| compound | symmetry | system | theory | remark | result |
|---|---|---|---|---|---|
| PtAl2 | Fm-3m, #225 | isolated 1.67 nm thick (100) slab, 11 atomic layers, symmetric Al termination | PBEsol on rescaled r²SCAN geometries | this method missed its lab check on elements' work functions | WF 3.99 eV |
| amorphous In-Ga oxide (In:Ga = 3:1) | - | O atom (of a hydroxyl; neighbours Ga at 2.08 Å (which has 6 O), In at 2.14 Å (5 O), Ga at 2.16 Å (5 O); H at 0.992 Å; 0.99 Å from the defect) at interstitial H (charge +1; as a hydroxyl; nearest metals In at 2.6 Å, Ga at 2.6 Å, Ga at 2.7 Å, In at 2.9 Å and In at 2.9 Å) | r²SCAN with half a core hole | such values missed their lab check; a learned potential made the glass | O K-edge absorption onset shift relative to the same atom without the defect 2.05 eV; centre-of-gravity shift of the O K-edge absorption spectrum with respect to the same atom in the defect-free cell 1.17 eV |
| substitutional rhenium on an tungsten site in a-W2C | - | mean value over the sites sampled | r²SCAN | not checked against measurements; a learned potential made the glass; sites were chosen for an easy hop of the host's atom | dopant–vacancy pair binding energy, adjacent W vacancy, positive if attractive -0.11 eV; hopping barrier to a neighbouring vacant W site 0.90 eV; relative activation energy for vacancy hopping vs W (barrier difference less binding) 0.17 eV |
| Ta,N-codoped t-Hf0.5Zr0.5O2 (P42/nmc) with 12.5% Ta on the cation sublattice and 6.25% N on the anion sublattice | - | σ = 0, single SQS configuration, Hf14Zr14Ta4O60N4 | r²SCAN+rVV10 | the tetragonal cell is distorted, and is tetragonal only on average; the atoms moved further after the cell was relaxed, which leaves some stress | V per cation 33.39 Å³ |
| amorphous In-Ga-Zn oxide (In:Ga:Zn = 10:1:1) | - | In atom (bonded to 5 O; to 6 O without the defect; 2.60 Å from the defect) at an O vacancy holding one H (charge +1; as H on metal; the missing O was bonded to 4 In; nearest metals In at 2.0 Å, In at 2.5 Å, In at 2.6 Å, In at 3.4 Å and In at 4.2 Å) | r²SCAN | not checked against measurements; a learned potential made the glass; without the cell's charged background, about 0.2 eV higher per unit of positive charge; with the core hole its sign may differ | initial-state In 1s core-level shift (CLS) from the mean In binding energy in the defect-free film 0.74 eV; initial-state indium 1s core-electron binding energy minus that of the same atom without the defect -0.02 eV |
| the reaction SiH3CH3* → SiH2CH3* + H* on Ni-terminated δ-Ni2Si(100) (axes b < a < c) precovered with 2.9 PF3 per nm² | - | 1.05 nm² cell | harmonic transition-state theory on optB88-vdW//rev-vdW-DF2 | the same calculation in rev-vdW-DF2 missed its lab check on clean surfaces' barriers; it may split as it lands; the layer rearranges into a higher form than its reference, and a lower one may exist | base-10 logarithm of the forward reaction rate constant in s⁻¹ at 200 °C 10.5; base-10 logarithm of the forward reaction rate constant in s⁻¹ at 300 °C 11.0; base-10 logarithm of the forward reaction rate constant in s⁻¹ at 400 °C 11.4 |
| 4H-SiC | - | H on the C site, polytype 4H, site C(k), defect charge -1, H off-site after relaxation, free-carrier scattering excluded, 1E20 defects/cm3 | HSE06 (partly with r²SCAN force constants) + T-matrix and Boltzmann transport | the same calculation in r2SCAN missed its lab check on dopants that give free carriers; the defect's scattering is probably a little low; from a small supercell, whose images affect the defect strongly; rough, as an atom is too loosely held to be harmonic | avg. phonon-defect relaxation rate 1/τ_def (f = 2 THz) 63 ns⁻¹; avg. phonon-defect relaxation rate 1/τ_def (f = 3 THz) 300 ns⁻¹; avg. phonon-defect relaxation rate 1/τ_def (f = 4 THz) 87 ns⁻¹; avg. phonon-defect relaxation rate 1/τ_def (f = 6 THz) 160 ns⁻¹; avg. phonon-defect relaxation rate 1/τ_def (f = 8 THz) 130 ns⁻¹; avg. phonon-defect relaxation rate 1/τ_def (f = 12 THz) 140 ns⁻¹ |
| CH3CH2OH on Rh(111) with 1.3 hfac nm⁻² preadsorbed | - | 1.57 nm² cell, hfac: hexafluoroacetylacetonate | optB88-vdW//rev-vdW-DF2 | the same calculation in rev-vdW-DF2 missed its lab check on clean surfaces; the clean surface's cell may differ in width | change in adsorption energy relative to the clean surface (positive = weaker binding) -0.52 eV |
| Be/Ti co-doped zinc-blende GaN (4.17% Be and 4.17% Ti, as fractions of cation sites) | - | σ = 0, single SQS configuration, Ga44Be2Ti2N48 | LDA | the same calculation in HSE06 missed its lab check | calculated band gap Eg (counting any defect levels) 2.1 eV |
| one additional Ir atom in an amorphous SiOₓ network with x = 1.5 | - | EF − E_VBM = Eg/2 | HSE06 on r²SCAN geometries | not checked against measurements; the glass is a bond-switching model; no lower charge was tried | most stable charge state 0.00 e |
| V_Si near the interface of coherently strained Si on Si0.75Ge0.25(001) | - | 7.4 Å into Si from interface 1, 4-fold Si-coordinated site | HSE06 | one site in one model; this method missed its lab check | defect level above the Si0.75Ge0.25 VBM for a change of charge from 0 to -1 with atoms frozen in the initial-state geometry 0.73 eV; relaxation energy after the vertical transition from charge 0 to -1 0.20 eV; defect level above the Si0.75Ge0.25 VBM for a change of charge from -1 to 0 with atoms frozen in the initial-state geometry 0.38 eV; relaxation energy after the vertical transition from charge -1 to 0 0.15 eV; ΔQ = (Σ mi ΔR_i²)^½ between charge states 0 and -1 3.4 amu^½ Å |
| IrAl | Pm-3m, #221 | Co diffusion via vacancies, replacing aluminum, with an aluminum-site vacancy as its partner | r²SCAN | - | Bader atomic charge of cobalt in the transition-state configuration 0.49 e; Co magnetic moment at the saddle point 1.95 μ_B; relaxation volume at the saddle point 0.1 Å³; minimum Co-Ir distance at the transition state 2.35 Å |
| bare Ir(111) | - | etch step CH3Cl(g) → CH3 (on 1 Ir) + Cl (on 3 Ir) (CH3Cl breaking its C-Cl bond), 1.02 nm² cell | r²SCAN+rVV10 | - | change in zero-point energy from the adsorbed state to the transition state -0.11 eV; zero-point vibrational energy correction to the TS energy, with separated reactants as the zero of energy -0.07 eV; change in zero-point energy on adsorption, before reaction 0.03 eV; zero-point energy correction to the reaction energy, from separated reactants to product -0.03 eV |
| Gd-substituted polar orthorhombic HfO2 with Gd on 6.25% of cation sites and 1.56% of the O sites vacant to compensate it | - | in-plane cell vectors of the polar phase's (111) plane scaled by 0% biaxial strain, own orientation of lowest energy, one special quasi-random Hf30Gd2O63 cell | HSE06 on r²SCAN+rVV10 geometries | not checked against measurements | energy difference from the polar Pca2_1 film, E − E_film(Pca2_1) 0.0 meV per formula unit |
| single adatom of W on the Cu(111) substrate capped with one pseudomorphic Rh layer | - | - | PBEsol | the added element's arrangement is assumed | shortest interatomic distance to Rh at the equilibrium adsorption site (lowest in energy) 2.27 Å; height h at the preferred adsorption site, above the top atom of the clean surface 1.96 Å; Bader charge at the preferred adsorption site 0.75 e; abs(ms) of the adatom from Hirshfeld partitioning, lowest-energy adsorption site 0.00 μ_B; ΔE_hcp-fcc -0.245 eV |
| Al(EtCp)Cl2 adsorbed on Al-terminated Ni2Al3(10-11) | - | - | r²SCAN+rVV10//rev-vdW-DF2 | the same calculation in rev-vdW-DF2 missed its lab check | energy of adsorption (negative = exothermic) -2.48 eV; E_form using solid Al and CH4, HCl and H2 gases as references 2.96 eV |
| monoclinic HfO2 | - | O vacancy complexed with Sc on the Hf site, charge +2, spin 1/2, on the O site with 3 Hf at a mean 2.08 Å, about C1 symmetry, nucleus: Hf with 7 O at 2.03 to 2.23 Å, 2.19 Å from the atom with the most spin | PBEsol on HSE06 geometries | - | spin-up minus spin-down electron count in the atom's Voronoi cell -0.007 electrons |
| fluorinated bixbyite Y2O3(111), with 9.3 F per nm² | - | etch step HCl(g) → Cl (on 1 Y) + H (on 1 O) (HCl splitting its H-Cl bond, starting over Y and O), 1.94 nm² cell | HSE06-D3(BJ)//r²SCAN+rVV10 | not checked against measurements; the surface has many forms, and lower ones may exist | ΔE_rxn (separated reactants → product) -1.72 eV |
| amorphous Ga-Zn-O with Ga:Zn = 1:2 | - | Zn atom (bonded to 5 O; 2.35 Å from the defect) at interstitial H (charge -1; as a hydroxyl; nearest metals Zn at 2.2 Å, Zn at 2.4 Å, Zn at 2.4 Å, Zn at 2.4 Å and Zn at 2.7 Å) | r²SCAN | such values missed their lab check; a learned potential made the glass; metals trap two of the electrons, and in HSE06 such forms are almost never as stable as charge +1; includes a lasting rearrangement of the glass | C_Q(⁶⁷Zn) -16.9 MHz; EFG asymmetry parameter η 0.53 |
| the aqueous cleavage of the Ta-O bond of TaO(OH)2-OTaO(OH)2 (a cluster model of Ta2O5) by F⁻ | - | 6 further explicit waters, etchant at 1 mol/L, a path on which the metal first binds the new group | ωB97M-V/SMD//B3LYP-D4 | this method missed its lab check; the change with temperature is unreliable; the metal has fewer neighbors than in many solids, so may react far more easily than its film; the metal may hold too few waters; ωB97M-V's barriers on metals are below measured ones; forms with a further bridge, which can be much lower, were left out | Δ‡G at 80 °C (greatest increase from the reactants or any preceding local minimum) 56.2 kJ/mol; decadic logarithm of the Eyring–Polanyi rate per bond in s⁻¹ at 80 °C with etchant at 1 mol dm⁻³ 4.5 |
| wurtzite GaN | - | N vacancy complexed with Sn on the Ga site, lowest formation energy configuration for each q | HSE06 | not checked against measurements | change in charged-state formation energy at EF = VBM, q = +2, hydrostatic ΔV/V = -1.5% 122 meV; change in charged-state formation energy at EF = VBM, q = +2, hydrostatic ΔV/V = +1.5% -129 meV; formation energy at -2% (001) biaxial strain relative to the unstrained crystal, charge state +2, Fermi level at the valence band maximum 314 meV; formation energy at +2% (001) biaxial strain relative to the unstrained crystal, charge state +2, Fermi level at the valence band maximum -102 meV; formation enthalpy change of the defect in charge state +2 with uniaxial loading along [100] to -1% strain, preferred orientation, Fermi energy at the valence-band edge 118 meV; formation enthalpy change of the defect in charge state +2 with uniaxial loading along [100] to +1% strain, preferred orientation, Fermi energy at the valence-band edge -13 meV |
| a Ge dangling bond (backed by two Si and one Ge) near the interface of SiO2 on relaxed Si0.25Ge0.75(001) | - | 1.4 Å into the Si0.25Ge0.75 from interface 1, total charge +1, reaction: Ge-H → bare Ge + H in a nearby bond | HISS + transition-state theory with a kT/h prefactor | one path at one site in one model; the same calculation in HSE06 missed its lab check | log10 of the ZPE-corrected reverse rate constant in s⁻¹ at 125 °C 4.6; log10 of the ZPE-corrected reverse rate constant in s⁻¹ at 400 °C 8.2 |
| bare InP(110) | - | Cl atom (bonded to P and In of the surface) of reacted ClF3 (split into Cl (on In and P), 2 × F (on In) and F (on P)), coverage 0.68 per nm² | HSE06 ΔSCF on r²SCAN+rVV10 geometries | its lab check passed, but had no case like this; other products may be lower | Cl 2p3/2 binding energy (referenced to the vacuum level of the adsorbate-free surface, calibrated to one measured line) 204.85 eV |
| amorphous oxide with a metal composition of In:Ga:Zn = 5:1:6 | - | Ga atom (bonded to 5 O; 3.13 Å from the defect) at interstitial H (charge -1; as H on metal; nearest metals In at 1.8 Å, In at 1.9 Å, In at 2.8 Å, Ga at 3.1 Å and In at 3.5 Å) | HSE06 on r²SCAN geometries | such values missed their lab check; a learned potential made the glass; usually not the lowest form at this charge; includes a lasting rearrangement of the glass | ⁷¹Ga quadrupolar coupling constant C_Q -9.2 MHz |